Formula; Symmetry; Case; Method; Lattice constant a [Å]; Lattice constant c [Å]; Mean distance from the doped site to its 8 nearest neighbours [Å]; Change in volume per atom [%]
tetragonal Ir3Si; I4/mcm; Ge_Si defect, x_Ge = 25%; r2SCAN; 5.254; 8.030; 2.548; 1.028